Crystal & Space group & Case & Functional & Remark & Magnetic moment [μ_B/atom] & measured \\
\hline
MgCu$_{3}$O$_{4}$ & No. 215 & pressurized to 8 GPa & DFT-LDA & - & 0.0 & - \\
CoTeVO$_{6}$ & No. 102 & - & r2SCAN meta-GGA & - & 0.4 & - \\
Mg$_{2}$BiVN$_{4}$ & No. 119 & - & GGA-PBEsol & - & 0.1 & - \\
VCrCN & No. 160 & pressurized to 5 GPa & GGA-PBE & - & 0.4 & - \\
NaCrVO$_{4}$ & No. 62 & - & r2SCAN meta-GGA & - & 0.6 & - \\
Fe3Al & Fm-3m & on the lattice of Fe3Ga & GGA-PBE & - & 1.5 & unstrained Fe3Al (Fm-3m): saturation moment per atom 1.3 μB \\
Ba$_{2}$FeO$_{3}$ & No. 15 & - & r2SCAN meta-GGA & - & 0.0 & - \\
K$_{2}$CoNiO$_{3}$ & No. 15 & - & PBE+U & - & 0.0 & - \\
Cs$_{3}$Cr$_{2}$O$_{2}$F$_{7}$ & No. 15 & - & PBE+U & - & 0.3 & - \\
Mn$_{4}$HgPb & No. 187 & +2.4% biaxial strain in (10$\bar{1}$0), no Poisson relaxation & WC & - & 0.0 & - \\
FeCoMnNi & No. 47 & - & vdW-DF-cx & not the ground state & 1.0 & FeCoMnNi (fcc, Fm-3m): saturation moment per atom 0.19 μB (as-cast, not at 0 K) \\
zincblende FeO & - & - & DFT-LDA & not the ground state & 1.9 & - \\
LiNiSn$_{2}$O$_{6}$ & No. 15 & - & r2SCAN meta-GGA & - & 0.1 & - \\
PdCrO$_{2}$ & No. 12 & -0.75% isotropic strain within the (010) plane & GGA-PBE & - & 0.0 & - \\
YFe$_{2}$ & No. 194 & +0.75% isotropic strain within the (0001) plane & GGA-PBEsol & - & 1.0 & unstrained YFe2 (Fd-3m): saturation moment per atom 0.97 μB \\
MnNiPI & No. 156 & same cell size and shape as MnZnPI & GGA-PBE & - & 1.0 & - \\